Calculations on LiEuN in P4₂/mmc with r2SCAN meta-GGA yield a largest atomic moment of 6.57 μB, a magnetisation of 1.65 T, a size of the spin polarisation at Fermi level of 94 % and a lead of parallel spins over the best other order of 25 meV per magnetic atom.

With r2SCAN meta-GGA, we obtain for rhombohedral CsGeBr3 in R3m a density of 4.03 g/cm³, an energy above competing phases of -30 meV/atom and a cohesive energy of 2.95 eV/atom.

With r2SCAN meta-GGA, we obtain for Mg3ZnO4 in Pm-3m a computed least direct gap of 4.29 eV.

Calculations on SrLaNiFeO6 in R3 with r2SCAN meta-GGA yield a net magnetic moment of 0.50 μB per atom.